formula  space group  system  theory  result
HfIn4Ta  No. 123  +2% equibiaxial strain in (001)  MS2  electronic DOS in a window of about ±0.2 eV centered on the Fermi energy 0.527 states/eV per atom
rhombohedral perovskite CuLaO3  -  +1.2% [11-20] uniaxial strain  r2SCAN  electronic DOS in a window of about ±0.2 eV centered on the Fermi energy 0.253 states/eV per atom; E(ε) − E(0) 0.700 meV atom⁻¹; σ (uniaxial, tension positive) 1.677 GPa
N2TaW  No. 31  -  HSE12s+SOC  electronic DOS in a window of about ±0.2 eV centered on the Fermi energy 0.402 states/eV per atom
MgSc2Sn  No. 123  -  revTPSS  electronic DOS in a window of about ±0.2 eV centered on the Fermi energy 1.058 states/eV per atom; average electron speed at the Fermi level 2.690 10⁵ m/s
MoPdZr2  No. 123  -  r2SCAN+SOC  electronic DOS in a window of about ±0.2 eV centered on the Fermi energy 0.617 states/eV per atom; average electron speed at the Fermi level 3.997 10⁵ m/s
Al4LaTi5  No. 123  -  mBEEF  electronic DOS in a window of about ±0.2 eV centered on the Fermi energy 1.015 states/eV per atom
AuLuPtRh  No. 47  in the ScRhPtAu lattice  r2SCAN  electronic DOS in a window of about ±0.2 eV centered on the Fermi energy 0.679 states/eV per atom; average electron speed at the Fermi level 3.788 10⁵ m/s
AgNbPt2  No. 123  -  LDA  electronic DOS in a window of about ±0.2 eV centered on the Fermi energy 0.732 states/eV per atom; average electron speed at the Fermi level 3.675 10⁵ m/s
Nb2Ru  No. 123  -  LDA  electronic DOS in a window of about ±0.2 eV centered on the Fermi energy 0.891 states/eV per atom
Hf3MoC2Si2  P3m1  -  SCAN+rVV10  electronic DOS in a window of about ±0.2 eV centered on the Fermi energy 0.313 states/eV per atom
AgAl2Cu5  No. 123  -  LDA  electronic DOS in a window of about ±0.2 eV centered on the Fermi energy 0.300 states/eV per atom
GeSiC  P3m1  -  PBEsol  electronic DOS in a window of about ±0.2 eV centered on the Fermi energy 0.206 states/eV per atom; directionally averaged bare plasma frequency 4.652 eV; intraband plasma frequency ω_p (E ∥ ab) 4.890 eV; c-axis Drude plasma frequency 4.135 eV; bulk resistivity × MFP, directional mean 17.75 10⁻¹⁶ Ω m²; ρλ perpendicular to the c-axis 16.74 10⁻¹⁶ Ω m²
GaSi2Y2  No. 71  -  r2SCAN  electronic DOS in a window of about ±0.2 eV centered on the Fermi energy 0.453 states/eV per atom; directionally averaged bare plasma frequency 4.383 eV; bulk resistivity × MFP, directional mean 16.14 10⁻¹⁶ Ω m²
Fe2Co3Ge  P-3m1  -  HSE06  electronic DOS in a window of about ±0.2 eV centered on the Fermi energy 0.115 states/eV per atom; degree of spin polarisation around E_F 98.64 %; largest atomic spin magnetic moment 3.315 μB
CuMgYZn  No. 216  -  vdW-DF3-opt1  electronic DOS in a window of about ±0.2 eV centered on the Fermi energy 0.538 states/eV per atom; average electron speed at the Fermi level 5.223 10⁵ m/s
AuCaGe2Pt  No. 119  -  BLYP  electronic DOS in a window of about ±0.2 eV centered on the Fermi energy 0.465 states/eV per atom